bare Ir(111), reaction Ru(tmm)(CO)3 → C7H5O3Ru* + H* (by C-H scission; Ru(tmm)(CO)3 = tricarbonyl(trimethylenemethane)ruthenium) at a full inhibitor layer of aniline (bound by aniline → aniline*; 1.3 per nm²), 1.59 nm² cell | r²SCAN+rVV10 (remark: other bonds change too) | Bader charge of the reacting Ir atom at the transition state: 0.04 e | Bader charge of the reacting C atom at the transition state: -0.22 e | Bader charge of the reacting H atom at the transition state: 0.01 e